Crystal	Symmetry	System	Theory	Remark	Formation energy E_f [eV]
B6P5Sb	Cm, #8	Cu_i^0 center, supercell size: 48 atoms, reference: pure elements	DFT-PBEsol	-	3.69
Ru6Pt	C2/m	neutral C interstitial, 35-atom cell, Ru-rich	DFT-PBEsol	-	0.31
Co4RhNb	F-43m, #216	Rh_Nb^0 center, supercell size: 24 atoms, reference: pure elements	DFT-r2SCAN	doubtful: it includes the strain energy of another functional's geometry	0.74
Zr8C4O	P-4m2	neutral Zr vacancy (site 1 of 4), 26-atom cell, from the pure elements	optPBE-vdW	doubtful: it includes the strain energy of another functional's geometry	4.19
Al6Cu2IrRu3	P4mm, #99	Ru_Al^0 center (site 4 of 6), supercell size: 48 atoms, reference: pure elements	r2SCAN+SOC	doubtful: it includes the strain energy of another functional's geometry	2.21
scheelite LuPO4	-	V_Lu^0 center, supercell size: 24 atoms, reference: pure elements	DFT-r2SCAN	-	15.50
Sn2Pt3SSe9	P3m1	neutral Se vacancy (site 7 of 9), 45-atom cell, from the pure elements	rVV10	-	0.94
RbKTl2Cl4	P2/m	neutral K-on-Rb antisite, 32-atom cell, from the pure elements	DFT-HSE06	-	-0.04
FeMn2Si	I4/mmm, #139	V_Fe^0 center, supercell size: 32 atoms, reference: pure elements	PET-OMat-S (machine-learned potential)	-	1.17
InBaO3	Pm-3m, #221	Ba_In^0 center, supercell size: 35 atoms, reference: pure elements	MACE-MPA-0 (machine-learned potential)	-	1.29
Cu3PdLa2Ge4	P-4m2, #115	V_Cu^0 center (5-fold site), supercell size: 30 atoms, reference: pure elements	r2SCAN+SOC	doubtful: it includes the strain energy of another functional's geometry	0.95
CuLaMg4	P-62m, #189	V_La^0 center, supercell size: 54 atoms, reference: pure elements	DFT (LDA)	doubtful: it includes the strain energy of another functional's geometry	2.83
pyrite-type CdO2	-	V_O^0 center, 24-atom simulation cell, Cd-rich chemical potentials	DFT-PBEsol	-	-0.35
Mn3Ta2Ge	R-3m, #166	V_Ge^0 center, supercell size: 24 atoms, reference: pure elements	DFT (LDA)	doubtful: it includes the strain energy of another functional's geometry	4.46
Ca8N4Se	I-4m2	neutral Ca interstitial, 26-atom cell, from the pure elements	PET-MAD-S 1.6 (machine-learned potential)	-	1.06
Rb2ThSnS4	P2/m	neutral S vacancy (next to 2 Sn and 1 Th), 32-atom cell, from the pure elements	optB86b-vdW	doubtful: it includes the strain energy of another functional's geometry	3.90
ScHfZn2	P4/mmm	neutral Zn-on-Hf antisite, 32-atom cell, from the pure elements	optPBE-vdW	doubtful: it includes the strain energy of another functional's geometry	0.36
Hg3Cs2Se4	C2/m, #12	V_Cs^0 center, supercell size: 36 atoms, reference: pure elements	DFT-PBEsol	-	2.93
GaInAsSb	Pmm2, #25	In_As^0 center (site 3 of 3), supercell size: 24 atoms, reference: pure elements	r2SCAN+D3(BJ)-ATM	doubtful	1.88
AlCu2Ag2	P3m1, #156	V_Ag^0 center (next to 6 Ag and 6 Cu), supercell size: 40 atoms, reference: pure elements	DFT-r2SCAN	-	0.95
Al2CuO4 spinel	-	V_Cu^0 center, supercell size: 28 atoms, reference: pure elements	MACE-MPA-0 (machine-learned potential)	-	2.77
K2SrSnCl6	R3	neutral Sr-on-K antisite (site 1 of 2), 30-atom cell, from the pure elements	DFT-HSE06	doubtful: it includes the strain energy of another functional's geometry	-0.47
TaNb7AsP7	P2	neutral Ta-on-Nb antisite (site 1 of 5), 32-atom cell, from the pure elements	DFT-PBEsol	-	0.15
Ti2Mo2S5Te3	P3m1	neutral Te vacancy (site 3 of 3), 36-atom cell, from the pure elements	MS-PBEl	doubtful: it includes the strain energy of another functional's geometry	2.33